Ga5Al3Sb8 in Amm2; hybrid DFT (HSE06); calculated band gap: 1.19 eV